DFT results

| crystal | space group | method | energy of formation [eV per atom] |
|---|---|---|---|
| ordered Ag₂Si₀.₅Ge₀.₅S₃ | Cm | GGA-PBEsol | -0.3 |